DFT results

compound	symmetry	system	lab value	theory	remark	result
TiVO4	P21/c	-1.6% uniaxial strain along [100]	-	DFT (PBE)	-	density of states within about 0.4 eV of the Fermi level 0.423 states/eV per atom; spin polarisation near the Fermi level 89.99 %; largest spin moment on one atom 0.940 μB; energy relative to the unstrained cell 1.750 meV/atom; uniaxial stress, positive in tension -3.100 GPa
Cu6S2HCl	C2	-	-	PET-OMat-S (machine-learned potential)	-	shear modulus (Hill average) 16.66 GPa; Young's modulus (Hill average) 46.80 GPa; Poisson's ratio (Hill average) 0.405; longitudinal speed of sound in a polycrystal 4.320 km/s; transverse speed of sound in a polycrystal 1.730 km/s; elastic Debye temperature 239.9 K
Hf5Al2C3	R-3m	at 8 GPa	-	PET-OMAD-S (machine-learned potential)	-	volume 14.7 Å³/atom
orthorhombic ZrSi2O6	C222, orthorhombic	-	-	DFT (PBE)	-	energy of formation -2.95 eV/atom
trigonal VAsCl	P3m1, trigonal	+3% biaxial strain in the (0001) plane	-	DFT-LDA	-	net moment 0.00 μB/atom
V2CO	R-3m	-	-	DFT (PBEsol)	-	volume 9.0 Å³/atom
trigonal LaIBr	P-3m1, trigonal	P-3m1 order with 25% unlike pairs	-	vdW-DF-cx	doubtful	density of states within about 0.4 eV of the Fermi level 0.858 states/eV per atom
argutite (GeO2)	-	-	optical gap = 5.35 eV (rutile, direct-allowed transition)	HSE06 hybrid DFT	-	theoretical band gap 3.53 eV